DFT results

Ti<sub>3</sub>Co<sub>3</sub>Ge<sub>2</sub>Si (#189)
functional: DFT-PBEsol
N(E) within ~0.4 eV of E<sub>F</sub>: 0.775 states/eV per atom
spin polarization around the Fermi energy: 0.96 %
maximum local spin moment: 0.049 μB

Al<sub>2</sub>Cu (#164), neutral V<sub>Al</sub>, in-plane biaxial strain of +2%, (0001) orientation (pseudocubic {111}), 27-atom simulation cell
functional: DFT-PBEsol
remark: doubtful
N(E) within ~0.4 eV of E<sub>F</sub>: 0.359 states/eV per atom